Simulation summary

Calculations on tetragonal strontium lead titanium oxide (SrPbTi<sub>2</sub>O<sub>6</sub>) in P4mm, no. 99 (on the lattice of CaPbTi2O6) with GGA-PBE yield a lowest optical phonon at the zone centre (negative if imaginary) of 91.75 cm⁻¹, a mean electronic relative permittivity of 5.656, a long-wavelength refractive index (mean over directions) of 2.378 and a birefringence (extraordinary less ordinary index) of -0.142. When Pb0.5Sr0.5TiO3 (alloy) is measured, the refractive index is 2.27 (film, at 532 nm).
Calculations on trigonal Ge<sub>2</sub>Al<sub>2</sub>Te<sub>5</sub> in P-3m1, no. 164 with LDA (remark: without LO-TO splitting) yield a highest zone-center phonon of 294 cm-1.
With PET-MAD-S 1.6 (machine-learned potential), we obtain for monoclinic ordered YCl<sub>1.5</sub>Br<sub>1.5</sub> in Pm, no. 6 a volume of 28.9 Å³/atom.
With HSE06, we obtain for monoclinic SnSi<sub>2</sub>O<sub>6</sub> in C2, no. 5 (on the lattice of TiSi2O6) a computed band gap of 5.21 eV.
Calculations on B2 MgLa in Pm-3m with GGA-PBEsol yield a density of 4.548 g/cm³, a mean distance to the nearest neighbour of 3.383 Å, a lattice constant a of 3.906 Å and a mean distance from the La site to its 8 nearest neighbours of 3.383 Å. Measurements on it find a = 3.965 Å (CsCl type, 298 K).
Calculations on hexagonal InCN<sub>2</sub> in P6<sub>3</sub>/mmc, no. 194 with optB88-vdW (remark: doubtful) yield a density of states within about 0.2 eV of the Fermi level of 0.230 states/eV per atom.
Calculations on cubic magnesium silver chloride (MgAg<sub>6</sub>Cl<sub>8</sub>) in Fm-3m, no. 225 (+1.6% biaxial strain in the (110) plane) with GGA-PBEsol yield a computed band gap of 0.90 eV.
With WC, we obtain for trigonal ordered In<sub>0.5</sub>Ga<sub>0.5</sub>As in P3m1, no. 156 a computed band gap of 0.00 eV. In the lab, In0.5Ga0.5As (alloy, F-43m) shows a band gap of 0.72 eV (polycrystal, 300 K, direct, n = 5e16 to 2.5e18 cm-3, photoconductivity).